First-principles data

r2SCAN shifted to the HSE06 gap predicts that monoclinic strontium dialuminate (space group C2/c, #15) has an absorption threshold for vertical transitions at α = 1 μm⁻¹ of 6.23 eV, a computed absorption edge offset above Eg of 0.68 eV, an absorption threshold for vertical transitions at α = 10 μm⁻¹ of 7.49 eV, a direct absorption coefficient at 589 nm of 0.00 per μm and a photovoltaic efficiency limit of a 0.5 μm film from direct optical transitions of 0.0 %. r2SCAN shifted to the HSE06 gap predicts that trigonal barium zinc niobate (space group P-3m1, #164) has an absorption threshold for vertical transitions at α = 1 μm⁻¹ of 4.65 eV, a computed absorption edge offset above Eg of 0.30 eV, an absorption threshold for vertical transitions at α = 10 μm⁻¹ of 4.81 eV, a direct absorption coefficient at 589 nm of 0.00 per μm and a photovoltaic efficiency limit of a 0.5 μm film from direct optical transitions of 0.0 %. r2SCAN+rVV10 shifted to the HSE06 gap predicts that monoclinic Ba2(CN2)BrCl (space group Cm, #8) has an absorption threshold for vertical transitions at α = 1 μm⁻¹ of 5.34 eV, a computed absorption edge offset above Eg of 0.20 eV, an absorption threshold for vertical transitions at α = 10 μm⁻¹ of 5.47 eV, a direct absorption coefficient at 589 nm of 0.00 per μm and a photovoltaic efficiency limit of a 0.5 μm film from direct optical transitions of 0.0 %. r2SCAN shifted to the HSE06 gap predicts that orthorhombic CuMgO2 (space group Cmme, #67) has an absorption threshold for vertical transitions at α = 1 μm⁻¹ of 3.27 eV, a computed absorption edge offset above Eg of 0.24 eV, an absorption threshold for vertical transitions at α = 10 μm⁻¹ of 3.47 eV, a direct absorption coefficient at 589 nm of 0.00 per μm and a photovoltaic efficiency limit of a 0.5 μm film from direct optical transitions of 2.4 %. r2SCAN+U shifted to the HSE06 gap gives monoclinic MnAlF5 (space group C2/c, #15) an absorption threshold for vertical transitions at α = 1 μm⁻¹ of 6.99 eV, a computed absorption edge offset above Eg of 0.82 eV, an absorption threshold for vertical transitions at α = 10 μm⁻¹ of 8.30 eV, a direct absorption coefficient at 589 nm of 0.00 per μm and a photovoltaic efficiency limit of a 0.5 μm film from direct optical transitions of 0.0 %. r2SCAN shifted to the HSE06 gap predicts that hexagonal Sr2(NO3)(OH)3 (space group P-62m, #189) has an absorption threshold for vertical transitions at α = 1 μm⁻¹ of 5.28 eV, a computed absorption edge offset above Eg of 0.54 eV, an absorption threshold for vertical transitions at α = 10 μm⁻¹ of 5.33 eV, a direct absorption coefficient at 589 nm of 0.00 per μm and a photovoltaic efficiency limit of a 0.5 μm film from direct optical transitions of 0.0 %. r2SCAN+rVV10 shifted to the HSE06 gap predicts that rhombohedral K4Tb3YS8 (space group R-3m, #166) (remark: 4f levels left out) has an absorption threshold for vertical transitions at α = 1 μm⁻¹ of 3.86 eV, a computed absorption edge offset above Eg of 0.65 eV, an absorption threshold for vertical transitions at α = 10 μm⁻¹ of 3.95 eV, a direct absorption coefficient at 589 nm of 0.00 per μm and a photovoltaic efficiency limit of a 0.5 μm film from direct optical transitions of 0.2 %. r2SCAN shifted to the HSE06 gap predicts that Li3Sr2NbN4 (space group Pnnm) has an absorption threshold for vertical transitions at α = 1 μm⁻¹ of 3.22 eV, a computed absorption edge offset above Eg of 0.08 eV, an absorption threshold for vertical transitions at α = 10 μm⁻¹ of 3.81 eV, a direct absorption coefficient at 589 nm of 0.00 per μm and a photovoltaic efficiency limit of a 0.5 μm film from direct optical transitions of 2.6 %. r2SCAN+U+rVV10 shifted to the HSE06 gap gives monoclinic Na2Co2(C2O4)3·2H2O (space group P21/c, #14) an absorption threshold for vertical transitions at α = 1 μm⁻¹ of 4.42 eV, a computed absorption edge offset above Eg of 0.06 eV, an absorption threshold for vertical transitions at α = 10 μm⁻¹ of 6.04 eV, a direct absorption coefficient at 589 nm of 0.00 per μm and a photovoltaic efficiency limit of a 0.5 μm film from direct optical transitions of 0.0 %. r2SCAN+rVV10 shifted to the HSE06 gap gives monoclinic NaCa2YBr8 (space group P2/m, #10) an absorption threshold for vertical transitions at α = 1 μm⁻¹ of 5.33 eV, a computed absorption edge offset above Eg of 0.11 eV, an absorption threshold for vertical transitions at α = 10 μm⁻¹ of 5.53 eV, a direct absorption coefficient at 589 nm of 0.00 per μm and a photovoltaic efficiency limit of a 0.5 μm film from direct optical transitions of 0.0 %. r2SCAN shifted to the HSE06 gap gives rhombohedral InRuF6 (space group R-3, #148) an absorption threshold for vertical transitions at α = 1 μm⁻¹ of 2.82 eV, a computed absorption edge offset above Eg of 0.06 eV, an absorption threshold for vertical transitions at α = 10 μm⁻¹ of 4.33 eV, a direct absorption coefficient at 589 nm of 0.00 per μm and a photovoltaic efficiency limit of a 0.5 μm film from direct optical transitions of 2.7 %. r2SCAN+rVV10 shifted to the HSE06 gap gives NaSrI2Br (space group P21/m) an absorption threshold for vertical transitions at α = 1 μm⁻¹ of 4.90 eV, a computed absorption edge offset above Eg of 0.10 eV, an absorption threshold for vertical transitions at α = 10 μm⁻¹ of 5.60 eV, a direct absorption coefficient at 589 nm of 0.00 per μm and a photovoltaic efficiency limit of a 0.5 μm film from direct optical transitions of 0.0 %.